First-principles data

compound	space group	case	method	shortest Ar–Ga bond length, q = +2 [Å]	shortest Ar–Ga bond length, q = 0 [Å]
zinc-blende GaP	F-43m	interstitial Ar	r²SCAN	2.43	2.52